When a free-standing (10-10) film of 5 cation layers cut from wurtzite (P63mc) GaN (bare) is calculated with one-shot HSE06 on r2SCAN+rVV10 orbitals and geometries (remark: not checked against measurements), the surface energy γ (mean of both faces) is 1.79 J/m2 and the excess energy over wurtzite bulk (P63mc) is 369.6 meV per cation.